Computed values

AM05 run on KAlSiO4 (P31c) finished: electron band mass = 0.48 m₀
PBE run on BaPbAl4Te8 (P422), +3% biaxial strain in the (001) plane, other dimensions held finished: strain energy E_s = 8.839 meV atom⁻¹, mean in-plane stress (negative in compression) = 1.291 GPa
PBEsol run on TiNb4VN6 (Pmm2), at 4 GPa finished: cell volume per atom = 9.9 Å³ per atom
PBEsol run on low quartz (SiO2), +1.2% uniaxial strain along [0001] finished: a-axis length = 4.951 Å, lattice constant c = 5.518 Å, density ρ = 2.555 g/cc, mean nearest-neighbour distance = 1.621 Å, distance from silicon to the closest atom in its first coordination shell = 1.621 Å, longest Si–X distance (X = first-shell neighbor) = 1.625 Å [measured: unstrained SiO2 (α-quartz, P3121): a = 4.913, c = 5.405 Å; unstrained SiO2 (β-quartz (low-temperature form, trigonal), P3121): density 2.65 g/cm³ (293 K)]
PBE run on Mo6TlTe8 (R-3), on the lattice of Mo6TlSe8 finished: near-Fermi-level density of states (DOS, window half-width ≈ 0.4 eV) = 0.431 states/eV per atom
PBEsol run on ordered Hf0.25Zr0.75S2 (Amm2) finished: cell volume per atom = 19.9 Å³ per atom
PBE run on MnNiAs2 (P-3m1), -2.4% biaxial strain in the (0001) plane (remark: not the ground state) finished: cell volume per atom = 14.6 Å³ per atom
LDA run on BaMnSb2 (I4/mmm) (remark: doubtful: it includes the strain energy of another functional's geometry) finished: formation energy from the elements = -0.41 eV atom⁻¹